Formula & Space group & Case & Theory & Remark & Result \\
\hline
MoO2Cl2 adsorption complex on clean Al(111) & - & coverage 0.91 per nm², reacted: split into MoCl (on Al), 2 × O (on Al) and Cl (on Al), 2 Mo-O and 1 Mo-Cl bonds opened & r²SCAN+rVV10 & this method missed its lab check; other products may be lower & energy of reactive adsorption from the gas phase, negative for exothermic adsorption -3.47 eV \\
gaseous GaBr3(SMe2) & - & name: tribromo(dimethyl sulfide)gallium & PBE0-D3(BJ)//ωB97X-D3(BJ) & not checked against measurements & vertical ionization energy 9.54 eV; IE_ad 9.13 eV; adiabatic electron affinity (anion is a weakly bound complex of fragments) 1.19 eV; VDE of the anionic complex of weakly interacting fragments 3.38 eV \\
4H-SiC:N (P63mc, 1.56% of C sites, [N] = 7.6×10²⁰ cm⁻³) & - & neutral dopant in a periodic supercell, quasi-cubic site with 4 Si neighbors, undoped r2SCAN lattice parameters, 3m site symmetry, without SOC & LAK on r²SCAN geometries & not checked against measurements; another form is close in energy, and other methods may prefer it & number of free electrons per dopant atom 1 \\
Ga(HP2O7)(OH)(H2O)3⁻ (aq) & - & octahedral, singlet, ligand bound by 2 phosphoryl O, protonated at phosphoryl O; ligand, in any protonation state: pyrophosphate & B3LYP-D4/C-PCM with no outer waters & - & largest harmonic vibrational wave number ν̃ 3810 cm⁻¹ \\
CoSi & P2_13 & (201) facet, outer planes as cut: Si/Si/Si/Co at depths of 0.0/0.4/0.6/0.8 Å & r²SCAN+rVV10//rev-vdW-DF2 & not checked against measurements & surface formation energy (at mid-range chemical potentials) 2.42 J/m² \\
bulk MgO & Fm-3m & etch reaction MgO(s) + 2 CH3OH(g) → Mg(OCH3)2(g) + H2O(g) & RPBE//r²SCAN+rVV10 & only r2SCAN+rVV10 has a lab check's verdict & net reaction energy per atom removed 2.37 eV \\
Ir & Fm-3m & freestanding 0.67-nm-thick (111)-oriented thin film, 3 layers of atoms, upper face decorated with ordered hydrogen adatoms at an areal density of 7.8 nm⁻² & RPBE on rescaled r²SCAN geometries & - & DOS at E_F per conductor atom 1.05 states/(eV atom) \\
Zr & P63/mmc & Ni migration by the interstitial mechanism & RPBE on r²SCAN geometries & not checked against measurements; activation energies built on it missed their lab check & activation energy for migration in three dimensions 0.31 eV \\
free pair of neutral tantalum and rhenium atoms & - & lowest state identified, spin-unrestricted SCF & scalar-relativistic r²SCAN & - & ⟨S²⟩ value at R = 1.6 Å 0.14; ⟨S²⟩ value at R = 1.8 Å 0.00; ⟨S²⟩ value at R = 2 Å 1.01 \\
pre-reaction complex of the gas-phase protolysis AlCl3 + HCOOH → Al(HCOO)Cl2 + HCl & - & singlet state & r²SCAN-D4//ωB97X-D3(BJ) & not checked against measurements & enthalpy at 298 K with respect to the infinitely separated reactants -140.0 kJ/mol \\
perovskite (SrTiO3)_4 containing 1 substitutional Ba at Sr positions & - & (001) film clamped to the lattice of LaNiO3, space group Cmm2, pseudocubic axes a ≤ b & DFT-LDA & not checked against measurements; for one orientation of the dopants & lattice constant a 3.759 Å; unit-cell edge length b 3.759 Å; lattice constant c 4.023 Å; volume per formula unit 56.84 Å3; average cation–anion–cation bond angle between linked octahedra 168.9 degrees \\
gaseous Ta(NtBu)(NH2)2 & - & name: diamido(tert-butylimido)tantalum & PBE0-D3(BJ)//ωB97X-D3(BJ) & not checked against measurements & vertical ionization energy 6.80 eV; IE_ad 6.22 eV; VEA 0.38 eV; EA (adiabatic) 0.44 eV; vertical detachment energy of the anion 0.44 eV \\
a-InGaZnO4 containing one V_O (cooling rate = 3 K/ps) & - & 168-atom supercell, sample 4 & DFT (r2SCAN) & a learned potential made the glass; not checked against measurements & average energy across every O site after local relaxation only, relative to the most stable form found, +2 charge state 2.03 eV; standard deviation of the energy over all O sites at charge +2, each only locally relaxed 0.67 eV \\
Ru(0001) surface with a 1/4 ML p(2×2) oxygen adlayer in hcp hollow sites & - & C atom (bonded to 2 H, N and C; C-N 1.46 Å, C-C 1.51 Å; one of 2 alike) of intact adsorbed NEt3, θ = 0.99 nm⁻² & PBEsol ΔSCF on r²SCAN+rVV10 geometries & not checked against measurements & core-level C 1s binding-energy shift (relative to C bonded to 2 H, N and C in gaseous NEt3, after adding the adsorbate-free surface's work function) -0.43 eV \\
CH3N* → CH2N* + H* on the Mo/Si-terminated (110) surface of tetragonal MoSi2 & - & - & rev-vdW-DF2 & this method missed its lab check & forward activation barrier from the adsorbed reactant 0.74 eV \\
Ru2P & Pnma & r2SCAN structure, axes b < a < c & HSE06 + Boltzmann transport with a constant mean free path & the same calculation in r2SCAN missed its lab check; a component's sign depends on the scattering that is assumed & low-field ordinary Hall constant at 295 K for a field applied along the a direction (positive if hole-like) 3.14 ×10⁻¹⁰ m³/C; initial slope dρ_H/dB of the ordinary Hall resistivity for B ∥ b at 295 K (negative if electron-like) 3.15 ×10⁻¹⁰ m³/C; low-field ordinary Hall coefficient R_H at 295 K for B ∥ c -4.90 ×10⁻¹⁰ m³/C; orientationally averaged weak-field ordinary Hall coefficient at 295 K 0.464 ×10⁻¹⁰ m³/C \\
a-Si3N4 surface at coverages of 4.3 nm⁻² for NH2 and 4.3 nm⁻² for NH & - & etch step (*N)2(*NH)Si(NH2) + H2O(g) → (*N)2(*NH)Si(OH) + NH3(g) (H2O replacing NH2), scission of the 1.71 Å bond at the Si with starting Si-N bonds of 1.71, 1.71, 1.81 and 1.85 Å, in-plane cell area 1.16 nm² & transition-state theory on r²SCAN+rVV10 & this method missed its lab check on barriers; its edge-sharing tetrahedra may be unusually reactive; one patch of a glass that a learned potential made; one site of one small amorphous model; other bonds change too; the surface is metastable, as it has a lower form & log₁₀[r(1 Torr, 25 °C)/s⁻¹] for reaction from the gas phase (r per free site) -13.3; log₁₀[r(1 Torr, 250 °C)/s⁻¹] for reaction from the gas phase (r per free site) -6.9; log₁₀[r(1 Torr, 600 °C)/s⁻¹] for reaction from the gas phase (r per free site) -3.3; log10 of the forward rate constant (s⁻¹) at 25 °C, starting from the adsorbed reactant -10.2; log10 of the forward rate constant (s⁻¹) at 250 °C, starting from the adsorbed reactant -0.8; log10 of the forward rate constant (s⁻¹) at 600 °C, starting from the adsorbed reactant 4.2 \\
gaseous IrI(CO) & - & name: carbonyliodoiridium & PBE0-D3(BJ)//ωB97X-D3(BJ) & a ground state's spin is unsure & singlet–triplet electronic energy gap (E_S − E_T) 0.04 eV \\
P21/c Hf0.5Zr0.5O2 with 3.12% of the cations replaced by Mg, charge-balanced by O vacancies at 1.56% site concentration & - & lattice-matched to the polar phase's (111) plane under -1% biaxial strain, own minimum-energy orientation, cation disorder from a single Zr16Hf15MgO63 SQS & r²SCAN+rVV10 & not checked against measurements; the monoclinic phase is strongly distorted & relative energy (polar Pca2_1 film = 0) 31.5 meV per formula unit \\
TaO(OH)⁻ formation by electron attachment to gas-phase TaO2(OH) with loss of a neutral oxygen atom & - & - & r²SCAN-D4//ωB97X-D3(BJ) & not checked against measurements & thermochemical threshold at 0 K 5.69 eV \\
amorphous gallium-zinc oxide (5:1 Ga:Zn) & - & O atom (bonded to 3 Ga; 3.92 Å from the defect) at an O vacancy holding one H (charge -1; as H on metal; the missing O was bonded to 3 Ga; nearest metals Ga at 1.5 Å, Ga at 1.7 Å, Ga at 1.9 Å, Ga at 3.3 Å and Ga at 3.5 Å) & LAK on r²SCAN geometries & such values missed their lab check; a learned potential made the glass; metals trap two of the electrons, and in HSE06 such forms are almost never as stable as charge +1 & ¹⁷O quadrupolar coupling constant C_Q 6.06 MHz \\
germanium-doped P6₃mc ZnO with 1.39% substitution on the zinc sublattice (5.9×10²⁰ dopant atoms/cm³) & - & periodic arrangement of neutral dopant atoms, cell size and shape as in the undoped r2SCAN bulk & DFT (r2SCAN) & the same calculation in HSE06 missed its lab check & relative shift in the optical (conductivity) effective mass caused by the spin–orbit interaction (undoped host, rigid-band model, matched electron concentration) 0.0 % \\
amorphous form of In2O3 & - & In atom (bonded to 6 O; 3.98 Å from the defect) at interstitial H (charge -1; as H on metal; nearest metals In at 1.9 Å, In at 2.0 Å, In at 2.8 Å, In at 2.8 Å and In at 3.1 Å) & DFT (r2SCAN) & such values missed their lab check, which had only other elements; a learned potential made the glass; usually not the lowest form at this charge; includes a lasting rearrangement of the glass & C_Q (e²qQ/h) of ¹¹⁵In 188 MHz; quadrupolar asymmetry parameter η_Q 0.60 \\
La3Pt3Bi4 & I-43d & r2SCAN-relaxed structure & hybrid DFT (HSE06) & without dispersion, so weakly bound layers or chains may lie too far apart & ⟨v_F⟩ 2.48 ×10⁵ m/s \\
*MoO2Cl2 → *MoOCl2 + *O on Mo(321) predosed with oxygen to 10.8 atoms nm⁻² & - & 1.11 nm² surface supercell & rev-vdW-DF2 & this method missed its lab check on clean surfaces' barriers; the layer rearranges into a higher form than its reference, and a lower one may exist; an adsorbed state may be short-lived; the barrier may be far too high, as the path may not begin at the reactant's lowest pose; the saddle has no imaginary mode on a rigid slab; an earlier saddle may be higher & forward activation barrier from the adsorbed reactant 0.76 eV \\
free pair of neutral bromine and ruthenium atoms & - & ruthenium projectile, bromine target at rest, energies in the laboratory system, classical scattering by the repulsive branch of the lowest state identified & scalar-relativistic r²SCAN & not checked against measurements & S_n at 226 eV 509 eV Å²; S_n at 679 eV 988 eV Å²; S_n at 2265 eV 1790 eV Å²; S_n at 6795 eV 2830 eV Å² \\
gas-phase dissociative electron attachment e⁻ + HtBu-amd → tBu-amd⁻ + H & - & parent molecule: N,N'-di-tert-butylacetamidine & r²SCAN-D4//ωB97X-D3(BJ) & not checked against measurements & thermochemical threshold at 0 K 2.09 eV \\
scission of AlH3F* into AlH2F* and H* on γ-TiAl(110) terminated by Al & - & - & harmonic transition-state theory on RPBE//rev-vdW-DF2 & a bond is so stretched that an adsorbate may be little more than its pieces & log₁₀ of the forward rate constant k_f (s⁻¹) at 200 °C 10.4; log₁₀ of the forward rate constant k_f (s⁻¹) at 300 °C 10.9; log₁₀ of the forward rate constant k_f (s⁻¹) at 400 °C 11.2; log10 of the reverse rate constant in s⁻¹ at 300 °C, per site at unit coverages 9.3 \\
I-doped β-Ga2O3 (C2/m, 2.78% of O sites substituted, 1.6×10²¹ cm⁻³) & - & periodic array of neutral dopants, site beside 3 Ga (1 of them tetrahedral), at the undoped r2SCAN lattice, no spin-orbit coupling & HSE06 on r²SCAN geometries & this method missed its lab check; forms that distort the whole host were lower & computed ΔE_g (undoped host, same electron density, jellium background) -0.168 eV; optical bandgap increase of the undoped host with as many excess electrons in a homogeneous neutralizing background 1.290 eV; conductivity effective mass of the undoped host with an equal electron concentration in jellium 0.450 m₀; unscreened plasma energy ħω_p of the undoped host at the same electron density in jellium 2.20 eV \\
bare Rh(111) & - & surface Rh atom (bonded to 9 Rh, and to O of the adsorbate; 0.1 Å above the adsorbate-free surface's top heavy atom) beside the adsorbed product of the step MoO2Cl* → MoO2* + Cl* (earlier: MoO2Cl2 dissociates at its bond to Cl), coverage 1.01 per nm² & RPBE ΔSCF on r²SCAN+rVV10 geometries & its lab check passed, but had no case like this; the product may have lower forms & binding energy E_b of the rhodium 3d5/2 level with respect to the Fermi energy after calibration to one experimental line 307.13 eV; Rh 3d5/2 binding energy shift relative to the substrate peak -0.09 eV \\
the reactant complex of the gas-phase oxidative addition W(CO)5 + N2H4 → W(NH2)2(CO)5 & - & singlet & PBE0-D3(BJ)//ωB97X-D3(BJ) & not checked against measurements & enthalpy at 298 K with respect to the infinitely separated reactants -143.1 kJ/mol \\
wurtzite AlN with La on 16.7% of the cation sites & - & (0001) film at +1% biaxial strain, one quasi-random Al40La8N48 cell & DFT (PBEsol) & not checked against measurements & a 3.283 Å; c 5.148 Å \\